DFT results

r2SCAN ΔSCF gives an In atom (with a share of the trapped electrons; neighbours O at 2.10, 2.18, 2.34 and 2.35 Å; nearest metal In at 3.03 Å; 3.65 Å from the defect) at interstitial H (charge -1; as a hydroxyl; nearest metals Ga at 2.4 Å, In at 2.8 Å, In at 2.8 Å, Ga at 2.9 Å and Zn at 2.9 Å) in a-InGaZnO₄ (low density, 5.53 g/cc) (remark: not checked against measurements; a learned potential made the glass; it may ionize in a larger cell; metals trap two of the electrons, and in HSE06 such forms are almost never as stable as charge +1; includes a lasting rearrangement of the glass; without the cell's charged background, about 0.2 eV higher per unit of positive charge) a core-electron binding energy shift ΔCEBE of In 3d from the In mean in the defect-free film of -0.40 eV.